DFT results

Ru₃Cr in Pm3̄m, +2.4% [001] uniaxial strain, lateral dimensions fixed | PET-OMat-S (machine-learned potential) | strain energy 8.331 meV per atom | uniaxial tensile stress (negative in compression) 8.205 GPa
GeSiC in I4̄m2, +3% isotropic strain within the (001) plane | MACE-MPA-0 (machine-learned potential) (remark: doubtful: it relaxed to a cell whose proportions differ from the given one's by over 8%) | strain energy 11.99 meV per atom | ⟨σ_∥⟩ (tension positive) 4.396 GPa